DFT results

crystal, space group, theory, resistivity at 300 K [μΩ cm]
Y2NO, R-3m, r2SCAN, 14.7
Ta2NbW5, P-4m2, PBEsol, 4.3